Computed values

- Pd6AuSn2 (C2/m): DFT-r2SCAN unscreened plasma energy of free electrons 6.04 eV, least unscreened plasma energy over polarisations 4.67 eV, plasmonic quality −ε1/ε2 at 633 nm 0.70, sunlight absorbed by an opaque piece 33 %, daylight through a 10 nm film 38 %, width of hyperbolic range 0.00 eV
- Zr3Rh9Sn3Si2 (P-62m): DFT-r2SCAN unscreened plasma energy of free electrons 3.62 eV, least unscreened plasma energy over polarisations 1.82 eV, lowest plasmon 18.76 eV, sunlight absorbed by an opaque piece 45 %, daylight through a 10 nm film 23 %, width of hyperbolic range 0.00 eV
- Hf2TiN2 (C2/m): DFT-r2SCAN unscreened plasma energy of free electrons 3.38 eV, least unscreened plasma energy over polarisations 2.54 eV, lowest plasmon 18.60 eV, plasmonic quality −ε1/ε2 at 633 nm 0.00, sunlight absorbed by an opaque piece 46 %, daylight through a 10 nm film 28 %
- Pt2La6Se3S (C2/m): r2SCAN+rVV10 unscreened plasma energy of free electrons 1.87 eV, least unscreened plasma energy over polarisations 1.50 eV, lowest plasmon 11.74 eV, sunlight absorbed by an opaque piece 59 %, daylight through a 10 nm film 72 %, width of hyperbolic range 0.00 eV
- Zr6ZnBi (Pm-3): DFT-r2SCAN unscreened plasma energy of free electrons 3.26 eV, lowest plasmon 16.20 eV, plasmonic quality −ε1/ε2 at 633 nm 0.31, sunlight absorbed by an opaque piece 36 %, daylight through a 10 nm film 23 %, mean interband ε2 from 800 to 2500 nm 54
- AlMg8 (I4/mmm): DFT-r2SCAN unscreened plasma energy of free electrons 6.99 eV, least unscreened plasma energy over polarisations 6.92 eV, lowest plasmon 11.40 eV, plasmonic quality −ε1/ε2 at 633 nm 2.9, sunlight absorbed by an opaque piece 11 %, daylight through a 10 nm film 21 %
- ZnAuPtZr (F-43m): DFT-r2SCAN unscreened plasma energy of free electrons 5.89 eV, lowest plasmon 13.05 eV, plasmonic quality −ε1/ε2 at 633 nm 0.20, sunlight absorbed by an opaque piece 37 %, daylight through a 10 nm film 41 %, mean interband ε2 from 800 to 2500 nm 36
- Ni2La5Te (I4/mcm): DFT-r2SCAN unscreened plasma energy of free electrons 2.15 eV, least unscreened plasma energy over polarisations 2.05 eV, lowest plasmon 10.98 eV, plasmonic quality −ε1/ε2 at 633 nm 0.08, sunlight absorbed by an opaque piece 41 %, daylight through a 10 nm film 29 %
- Sc6Ge2SbTe3 (C2/m): DFT-r2SCAN unscreened plasma energy of free electrons 2.82 eV, least unscreened plasma energy over polarisations 2.53 eV, lowest plasmon 0.66 eV, interband onset 0.61 eV, width of clear window above plasmon 0.00 eV, sunlight absorbed by an opaque piece 58 %
- Sn2RuZr6 (P-62m): DFT-r2SCAN unscreened plasma energy of free electrons 3.67 eV, least unscreened plasma energy over polarisations 2.33 eV, lowest plasmon 16.40 eV, plasmonic quality −ε1/ε2 at 633 nm 0.01, sunlight absorbed by an opaque piece 44 %, daylight through a 10 nm film 27 %
- CaNiIr2Ga4 (R-3m): DFT-r2SCAN unscreened plasma energy of free electrons 4.64 eV, least unscreened plasma energy over polarisations 2.15 eV, lowest plasmon 16.96 eV, plasmonic quality −ε1/ε2 at 633 nm 0.27, sunlight absorbed by an opaque piece 41 %, daylight through a 10 nm film 30 %
- RhCoCr2 (I4/mmm): DFT-r2SCAN unscreened plasma energy of free electrons 4.22 eV, lowest plasmon 11.32 eV, sunlight absorbed by an opaque piece 37 %, daylight through a 10 nm film 15 %, mean interband ε2 from 800 to 2500 nm 51
- AlPt3Mg2 (Cmmm): DFT-r2SCAN unscreened plasma energy of free electrons 6.61 eV, least unscreened plasma energy over polarisations 5.77 eV, lowest plasmon 18.63 eV, plasmonic quality −ε1/ε2 at 633 nm 0.42, sunlight absorbed by an opaque piece 34 %, daylight through a 10 nm film 29 %
- InZn4Pt5 (P4/mmm): DFT-r2SCAN unscreened plasma energy of free electrons 6.84 eV, least unscreened plasma energy over polarisations 6.13 eV, plasmonic quality −ε1/ε2 at 633 nm 0.41, sunlight absorbed by an opaque piece 35 %, daylight through a 10 nm film 35 %, width of hyperbolic range 0.00 eV
- LaPd7P2 (I4/mmm): DFT-r2SCAN unscreened plasma energy of free electrons 3.84 eV, least unscreened plasma energy over polarisations 3.02 eV, lowest plasmon 19.89 eV, sunlight absorbed by an opaque piece 49 %, daylight through a 10 nm film 26 %, width of hyperbolic range 0.00 eV
- Sn4AgCu3Ca2 (P-4m2): DFT-r2SCAN unscreened plasma energy of free electrons 5.77 eV, least unscreened plasma energy over polarisations 5.46 eV, lowest plasmon 12.30 eV, plasmonic quality −ε1/ε2 at 633 nm 0.91, sunlight absorbed by an opaque piece 35 %, daylight through a 10 nm film 47 %